Calculated properties

compound  space group  system  method  remark  enthalpy of formation [eV/atom]
TaPdTe5 (tantalum palladium telluride)  Cmcm  isolated sheet, layer number N = 1  HSE06+D3(BJ)  doubtful: it includes the strain energy of another functional's geometry  -0.19
Cu4Zr4Si3GeAs4  I-42m  -  HSE06  doubtful: it includes the strain energy of another functional's geometry  -0.73